DFT results

the isolated neutral Ni–Tc diatomic system (lowest state identified, spin-unrestricted SCF) was studied in scalar-relativistic r2SCAN, where its number of unpaired electrons (n$_α$ − n$_β$) at r = 0.3 Å equals 3, its number of unpaired electrons (n$_α$ − n$_β$) at r = 0.35 Å equals 3, its number of unpaired electrons (n$_α$ − n$_β$) at r = 0.4 Å equals 3, its number of unpaired electrons (n$_α$ − n$_β$) at r = 0.45 Å equals 3, its number of unpaired electrons (n$_α$ − n$_β$) at r = 0.5 Å equals 3 and its number of unpaired electrons (n$_α$ − n$_β$) at r = 0.6 Å equals 3.
Within scalar-relativistic r2SCAN, the isolated neutral Br–Tc diatomic system (lowest state identified, spin-unrestricted SCF) is found to have a number of unpaired electrons (n$_α$ − n$_β$) at r = 1.3 Å of 0.00, a number of unpaired electrons (n$_α$ − n$_β$) at r = 1.4 Å of 0.00, a number of unpaired electrons (n$_α$ − n$_β$) at r = 1.5 Å of 2, a number of unpaired electrons (n$_α$ − n$_β$) at r = 1.6 Å of 4, a number of unpaired electrons (n$_α$ − n$_β$) at r = 1.8 Å of 4 and a number of unpaired electrons (n$_α$ − n$_β$) at r = 2 Å of 4.
an isolated pair of neutral F and Co atoms (lowest electronic state found, spin-unrestricted) was studied in scalar-relativistic r2SCAN, where its number of unpaired electrons (n$_α$ − n$_β$) at r = 0.125 Å equals 0.00, its number of unpaired electrons (n$_α$ − n$_β$) at r = 0.15 Å equals 2, its number of unpaired electrons (n$_α$ − n$_β$) at r = 0.2 Å equals 2, its number of unpaired electrons (n$_α$ − n$_β$) at r = 0.25 Å equals 0.00, its number of unpaired electrons (n$_α$ − n$_β$) at r = 0.3 Å equals 0.00 and its number of unpaired electrons (n$_α$ − n$_β$) at r = 0.35 Å equals 2.
Within scalar-relativistic CCSD(T), the isolated neutral H–Ga diatomic system (lowest state identified, spin-unrestricted SCF) (remark: unlike r2SCAN's) is found to have a number of unpaired electrons (n$_α$ − n$_β$) at r = 0.6 Å of 0.00.
Within scalar-relativistic Hartree-Fock, an isolated pair of neutral Ru and Xe atoms (lowest electronic state found, spin-unrestricted) (remark: unlike r2SCAN's) is found to have a number of unpaired electrons (n$_α$ − n$_β$) at r = 0.5 Å of 2, a number of unpaired electrons (n$_α$ − n$_β$) at r = 2.2 Å of 4 and a number of unpaired electrons (n$_α$ − n$_β$) at r = 2.4 Å of 4.
the isolated neutral Mn–Hf diatomic system (lowest state identified, spin-unrestricted SCF) was studied in scalar-relativistic ωB97M-V (remark: unlike r2SCAN's), where its number of unpaired electrons (n$_α$ − n$_β$) at r = 0.3 Å equals 1 and its number of unpaired electrons (n$_α$ − n$_β$) at r = 0.4 Å equals 1.
Within scalar-relativistic r2SCAN, the isolated neutral Re–Bi diatomic system (lowest state identified, spin-unrestricted SCF) (remark: spin-contaminated, so the true ground state's may differ) is found to have a number of unpaired electrons (n$_α$ − n$_β$) at r = 0.45 Å of 0.00, a number of unpaired electrons (n$_α$ − n$_β$) at r = 1.8 Å of 0.00, a number of unpaired electrons (n$_α$ − n$_β$) at r = 2.2 Å of 2 and a number of unpaired electrons (n$_α$ − n$_β$) at r = 2.4 Å of 2.
the isolated neutral C–P diatomic system (lowest state identified, spin-unrestricted SCF) was studied in scalar-relativistic CCSD(T) (remark: unlike r2SCAN's), where its number of unpaired electrons (n$_α$ − n$_β$) at r = 0.1 Å equals 1.
the isolated neutral Ag–Sn diatomic system (lowest state identified, spin-unrestricted SCF) was studied in scalar-relativistic r2SCAN, where its number of unpaired electrons (n$_α$ − n$_β$) at r = 0.35 Å equals 3, its number of unpaired electrons (n$_α$ − n$_β$) at r = 0.4 Å equals 1, its number of unpaired electrons (n$_α$ − n$_β$) at r = 0.45 Å equals 1, its number of unpaired electrons (n$_α$ − n$_β$) at r = 0.6 Å equals 1, its number of unpaired electrons (n$_α$ − n$_β$) at r = 0.7 Å equals 1 and its number of unpaired electrons (n$_α$ − n$_β$) at r = 0.8 Å equals 1.
Within scalar-relativistic r2SCAN, the isolated neutral Ne–Pt diatomic system (lowest state identified, spin-unrestricted SCF) is found to have a number of unpaired electrons (n$_α$ − n$_β$) at r = 0.25 Å of 0.00, a number of unpaired electrons (n$_α$ − n$_β$) at r = 0.3 Å of 0.00, a number of unpaired electrons (n$_α$ − n$_β$) at r = 0.35 Å of 0.00, a number of unpaired electrons (n$_α$ − n$_β$) at r = 0.4 Å of 0.00, a number of unpaired electrons (n$_α$ − n$_β$) at r = 0.45 Å of 0.00 and a number of unpaired electrons (n$_α$ − n$_β$) at r = 0.5 Å of 0.00.
Within scalar-relativistic MP2, the isolated neutral He–Pt diatomic system (lowest state identified, spin-unrestricted SCF) (remark: unlike r2SCAN's) is found to have a number of unpaired electrons (n$_α$ − n$_β$) at r = 1.8 Å of 0.00.
Within scalar-relativistic CCSD(T), the isolated neutral Li–Cr diatomic system (lowest state identified, spin-unrestricted SCF) (remark: unlike r2SCAN's) is found to have a number of unpaired electrons (n$_α$ − n$_β$) at r = 0.2 Å of 1 and a number of unpaired electrons (n$_α$ − n$_β$) at r = 0.25 Å of 1.
the isolated neutral Hf–Pt diatomic system (lowest state identified, spin-unrestricted SCF) was studied in scalar-relativistic ωB97M-V (remark: unlike r2SCAN's), where its number of unpaired electrons (n$_α$ − n$_β$) at r = 0.45 Å equals 0.00 and its number of unpaired electrons (n$_α$ − n$_β$) at r = 1.4 Å equals 0.00.
Within scalar-relativistic LDA, an isolated pair of neutral Ar and Pb atoms (lowest electronic state found, spin-unrestricted) (remark: unlike r2SCAN's) is found to have a number of unpaired electrons (n$_α$ − n$_β$) at r = 0.5 Å of 2 and a number of unpaired electrons (n$_α$ − n$_β$) at r = 0.6 Å of 2.
Within scalar-relativistic r2SCAN, the isolated neutral Cr–Zr diatomic system (lowest state identified, spin-unrestricted SCF) is found to have a number of unpaired electrons (n$_α$ − n$_β$) at r = 0.25 Å of 2, a number of unpaired electrons (n$_α$ − n$_β$) at r = 0.35 Å of 4, a number of unpaired electrons (n$_α$ − n$_β$) at r = 0.4 Å of 4, a number of unpaired electrons (n$_α$ − n$_β$) at r = 0.45 Å of 2, a number of unpaired electrons (n$_α$ − n$_β$) at r = 0.5 Å of 0.00 and a number of unpaired electrons (n$_α$ − n$_β$) at r = 0.6 Å of 0.00.
Within scalar-relativistic ωB97M-V, the isolated neutral Mg–Ir diatomic system (lowest state identified, spin-unrestricted SCF) (remark: unlike r2SCAN's) is found to have a number of unpaired electrons (n$_α$ − n$_β$) at r = 0.7 Å of 3 and a number of unpaired electrons (n$_α$ − n$_β$) at r = 2.2 Å of 1.
Within scalar-relativistic ωB97M-V, an isolated pair of neutral Te and Hg atoms (lowest electronic state found, spin-unrestricted) (remark: unlike r2SCAN's) is found to have a number of unpaired electrons (n$_α$ − n$_β$) at r = 0.7 Å of 2 and a number of unpaired electrons (n$_α$ − n$_β$) at r = 2.6 Å of 0.00.
Within scalar-relativistic r2SCAN, the isolated neutral Na–Nb diatomic system (lowest state identified, spin-unrestricted SCF) (remark: spin-contaminated, so the true ground state's may differ) is found to have a number of unpaired electrons (n$_α$ − n$_β$) at r = 1.6 Å of 4, a number of unpaired electrons (n$_α$ − n$_β$) at r = 1.8 Å of 4 and a number of unpaired electrons (n$_α$ − n$_β$) at r = 2.6 Å of 4.
Within scalar-relativistic PBE0, an isolated pair of neutral Cd and Sb atoms (lowest electronic state found, spin-unrestricted) (remark: unlike r2SCAN's) is found to have a number of unpaired electrons (n$_α$ − n$_β$) at r = 0.5 Å of 3.
the isolated neutral P–Os diatomic system (lowest state identified, spin-unrestricted SCF) was studied in scalar-relativistic r2SCAN, where its number of unpaired electrons (n$_α$ − n$_β$) at r = 2 Å equals 1.
an isolated neutral Be–Be atom pair (lowest state identified, spin-unrestricted SCF) was studied in scalar-relativistic r2SCAN, where its number of unpaired electrons (n$_α$ − n$_β$) at r = 1.2 Å equals 2, its number of unpaired electrons (n$_α$ − n$_β$) at r = 1.3 Å equals 2, its number of unpaired electrons (n$_α$ − n$_β$) at r = 1.4 Å equals 2, its number of unpaired electrons (n$_α$ − n$_β$) at r = 1.5 Å equals 2, its number of unpaired electrons (n$_α$ − n$_β$) at r = 1.6 Å equals 2 and its number of unpaired electrons (n$_α$ − n$_β$) at r = 1.8 Å equals 2.
the isolated neutral Ni–Te diatomic system (lowest state identified, spin-unrestricted SCF) was studied in scalar-relativistic r2SCAN (remark: spin-contaminated, so the true ground state's may differ), where its number of unpaired electrons (n$_α$ − n$_β$) at r = 0.35 Å equals 0.00.
Within scalar-relativistic MP2, an isolated pair of neutral Cr and I atoms (lowest electronic state found, spin-unrestricted) (remark: unlike r2SCAN's) is found to have a number of unpaired electrons (n$_α$ − n$_β$) at r = 1 Å of 1 and a number of unpaired electrons (n$_α$ − n$_β$) at r = 1.1 Å of 1.
the isolated neutral Cu–Ru diatomic system (lowest state identified, spin-unrestricted SCF) was studied in scalar-relativistic r2SCAN, where its number of unpaired electrons (n$_α$ − n$_β$) at r = 0.3 Å equals 1, its number of unpaired electrons (n$_α$ − n$_β$) at r = 0.35 Å equals 1, its number of unpaired electrons (n$_α$ − n$_β$) at r = 0.4 Å equals 1, its number of unpaired electrons (n$_α$ − n$_β$) at r = 0.45 Å equals 1, its number of unpaired electrons (n$_α$ − n$_β$) at r = 0.5 Å equals 1 and its number of unpaired electrons (n$_α$ − n$_β$) at r = 0.6 Å equals 1.